Calculated properties

amorphous InZnO_x (In/Zn = 2/1), O atom (bonded to 3 In and 1 Zn at 1.98 to 2.59 Å), quenched structure 4, no defects; DFT-r2SCAN (remark: such values missed their lab check; a learned potential made the glass); quadrupole coupling C_Q of ¹⁷O: -2.21 MHz; field-gradient asymmetry η: 0.25
Ta(CH<sub>3</sub>O)<sub>5</sub>(NH)_ads → Ta(CH<sub>3</sub>OH)(CH<sub>3</sub>O)<sub>4</sub>N_ads on TaN(10-11) (ε phase, N surface termination); RPBE//rev-vdW-DF2 (remark: this method puts whole depositions too far uphill); reaction energy (each species adsorbed separately): 0.64 eV
surface reaction SiCl<sub>4</sub>(ads) → SiCl<sub>3</sub>(ads) + Cl(ads) on Co/Si-terminated CoSi(100) initially covered with PF<sub>3</sub> at 3.4 per nm², in-plane cell area 1.17 nm²; RPBE//rev-vdW-DF2 (remark: any barrier to entering the layer is left out; DFT didn't follow the whole path); energy of the transition state relative to the gas-phase reactant: 1.59 eV
SiO<sub>2</sub> on the (0001) and (000-1) surfaces of 4H-SiC, Si atom (bonded to 3 O at 1.61 to 1.65 Å and 1 Si at 2.41 Å; 1.3 Å from the defect's centre; 3.6 Å into the amorphous SiO2 from the interface at the Si face (0001) of 4H-SiC) at an O vacancy (charge 0; 2.7 Å into the amorphous SiO2 from the interface at the Si face (0001) of 4H-SiC) in a stack; PBEsol ΔSCF on HSE06 geometries (remark: atoms' shifts narrowly missed their lab check; one small model of the interface; the frozen core made Si's shifts 12% too large in test molecules; includes this model's interface dipole); core-level Si 2p binding-energy shift (relative to the mean line inside the 4H-SiC without the defect): 1.38 eV; initial-state part of the Si 2p shift (relative to the mean line inside the 4H-SiC without the defect): 0.28 eV; final-state (screening) part of the Si 2p shift (relative to the mean line inside the 4H-SiC without the defect): 1.10 eV
corundum (alumina), (Hf<sub>Al</sub>–C<sub>Al</sub>) defect complex, charge +1, spin 1/2, about C3 symmetry, nucleus: Hf with 6 O at 1.99 to 2.08 Å, part of the defect, 3.09 Å from the atom with the most spin; PBEsol on HSE06 geometries (remark: this charge is never the stable one); net spin on the atom (in its Voronoi cell): 0.008 electrons
GaP (F-43m) with Ge on 6.25% of the Ga sites (1.5×10²¹ cm⁻³), periodic array of neutral dopants, at the undoped r2SCAN lattice, no spin-orbit coupling; TASK on r2SCAN geometries (remark: not checked against measurements; its carriers are neither clearly free nor bound; the conduction band edge is ill-defined); shift on doping of the lowest level into which the conduction band edge splits (majority spin): -0.353 eV; spectral weight of the lowest level into which the conduction band edge splits (majority spin): 49 %; shift on doping of the second-lowest level into which the conduction band edge splits (majority spin): 0.061 eV; spectral weight of the second-lowest level into which the conduction band edge splits (majority spin): 49 %
O vacancy close to the o-Hf<sub>0.5</sub>Zr<sub>0.5</sub>O<sub>2</sub>(100)/a-Al<sub>2</sub>O<sub>3</sub> heterointerface, 2.9 Å into the amorphous Al2O3 from interface 2, at a site bonded to 3 Al, Fermi level at the VBM of orthorhombic Hf0.5Zr0.5O2, against O2 molecules; DFT-HSE06 (remark: one site in one model; a lower structure may be missing; not checked against measurements); formation energy (charge +2): -3.74 eV
GaN(0001) with 75% of a monolayer of Cl, counted per top Ga atom, recoil ejection of Ga from the surface, outward kick perpendicular to the surface on the Ga atom (3 Ga-N plus 2 Ga-Cl surface bonds, 2.12 Å below the top atom), 1.05 nm² supercell at 0 K; DFT-r2SCAN (remark: on a coarse k-mesh that may miss the band edges); calculated band gap of the slab (before the kick): 2.65 eV
amorphous Ga2O3, O atom (bonded to 3 Ga; 1.98 Å from the defect) at interstitial H (charge -1; as a hydroxyl; nearest metals Ga at 2.3 Å, Ga at 2.5 Å, Ga at 2.7 Å, Ga at 2.8 Å and Ga at 3.0 Å); DFT-r2SCAN (remark: not checked against measurements; a learned potential made the glass; metals trap two of the electrons; includes a lasting rearrangement of the glass; without the cell's charged background, about 0.2 eV higher per unit of positive charge; with the core hole its sign may differ); initial-state O 1s binding-energy shift (relative to its element's mean in the defect-free film): -0.42 eV; initial-state O 1s binding-energy shift (relative to the same atom without the defect): 0.20 eV
AsO<sub>2</sub>(C<sub>2</sub>O<sub>4</sub>)³⁻ ion in water solution, trigonal pyramidal, singlet, ligand bound by 1 carboxyl O; ligand, in any protonation state: oxalate; B3LYP-D4/C-PCM with no outer waters; highest harmonic wavenumber: 1583 cm-1
hydroxylated monoclinic HfO<sub>2</sub>(-111) with terminal and bridging OH densities of 2.3 and 2.3 nm⁻² respectively, band of the antisymmetric Hf-O stretch of O bonded to three Hf and W (mixed with the Hf-F stretch of F bonded to Hf and W; one mode per cell) at the reacting site after the step O-H* + WF6 → O-WF5* + HF, in-plane cell area of 1.3 nm²; rev-vdW-DF2 (remark: not checked against measurements; other bonds also changed, which the equation doesn't show; the product may have lower forms); infrared intensity (per cell, field normal to the surface): 1.6 km/mol
reaction Al(N(CH3)2)(CH3O)* → Al(N(CH3)2)* + CH3O* on Al-terminated D023-ZrAl3(110); optB88-vdW//rev-vdW-DF2 (remark: this method puts whole depositions too far uphill); reaction energy (each species adsorbed separately): 0.16 eV
cubic diamond (carbon), (Mg<sub>C</sub>–Ge<sub>C</sub>) defect complex, charge +1, spin 1/2, about Cs symmetry, nucleus: C with 4 C at 1.52 to 1.55 Å, 2.31 Å from the atom with the most spin, mean of 2 alike; DFT-HSE06; principal ¹³C hyperfine value (smallest in size): 12.9 MHz; principal ¹³C hyperfine value (middle in size): 13.1 MHz; principal ¹³C hyperfine value (largest in size): 28.7 MHz; core-polarization part of the isotropic ¹³C hyperfine coupling: -5.23 MHz
reaction CH<sub>3</sub>CH<sub>2</sub>OH* → CH<sub>2</sub>CH<sub>2</sub>OH* + H* on Ru(0001) precovered with 1.3 DMBD per nm², 1.59 nm² cell, dmbd: 2,3-dimethylbutadiene; RPBE//rev-vdW-DF2 (remark: the reactant is unbound in this method, so this means little); activation barrier from the adsorbed reactant: 0.96 eV
niobium disilicide in P6<sub>2</sub>22, Ni<sub>Si</sub>; DFT-r2SCAN; Bader charge of Ni: -0.43 e; magnetic moment of Ni: 0 μB; relaxation volume: 0.1 Å³; shortest Ni-Si distance: 2.45 Å; shortest Ni-Nb distance: 2.66 Å
amorphous Al2O3 on monolayer MoS2, O atom (bonded to 2 Al at 1.71 to 1.72 Å with an angle of 116°; 0.0 Å from the defect's centre; 1.1 Å into the amorphous Al2O3 from the interface) at an O dangling bond (backed by two Al) (charge -1; 1.1 Å into the amorphous Al2O3 from the interface) in a stack; r2SCAN ΔSCF on HSE06+D3(BJ) geometries (remark: atoms' shifts narrowly missed their lab check; one small model of the interface; includes a wider rearrangement of the stack; not converged with the cell's size); core-level O 1s binding-energy shift (relative to the same atom without the defect): -2.84 eV